Simulation summary

[MACE-MPA-0 (machine-learned potential)] Ca₂CdAuZn₄ in #6: energy of mixing from CaAuZn2 and CaCdZn2 in the Cmcm structure = 9.489 meV/atom
[AM05] Ca₄CdAu₃Zn₈ in #8 (remark: doubtful: it includes the strain energy of another functional's geometry): energy of mixing from CaAuZn2 and CaCdZn2 in the Cmcm structure = 5.152 meV/atom